DD-PBE0 on HSE06 geometries gives the V_In defect in bixbyite In2O3 (charge +2, spin 3/2, on the In site with 6 O at a mean 2.19 Å, about C2 symmetry, nucleus: In with 6 O at 2.15 to 2.24 Å, 4.79 Å from the atom with the most spin) (remark: a lower, rearranged state exists; the state is in doubt; the ground state is unsure; the isotropic part lacks core polarization) a ¹¹⁵In isotropic hyperfine constant of -5.53 MHz and a b(¹¹⁵In) (A∥ = a + 2b) of -0.14 MHz.
PBEsol on HSE06 geometries gives Mn on Ga's site in InGaZnO4 (P2/m) (Ga and Zn ordered in rows, charge 0, spin 2, about Cs symmetry, nucleus: In with 6 O at 2.14 to 2.25 Å, 3.63 Å from the atom with the most spin, mean of 2 alike) (remark: the isotropic part lacks core polarization) a ¹¹⁵In isotropic hyperfine constant of 16.8 MHz and a b(¹¹⁵In) (A∥ = a + 2b) of 0.93 MHz.